DFT results

Q: What does PBEsol give for LuLaO$_3$ [P3m1]?
A: The hole conductivity effective mass (directional harmonic mean) is 1.149 mₑ, the Hill-averaged shear modulus G$_H$ is 30.98 GPa, the aggregate Young's modulus Y (VRH) is 86.33 GPa, the elastic modulus C$_{11}$ is 223.8 GPa and the elastic modulus C$_{12}$ is 153.8 GPa.

Task: estimate the AM05 result for Pt2Mo-type VNi2 [Immm] (+1.6% biaxial strain in the (010) plane, other dimensions held).
Answer: DOS near E$_F$ (about ±0.2 eV) 0.912 states/eV per atom and mean carrier speed at the Fermi energy 3.272 10⁵ m/s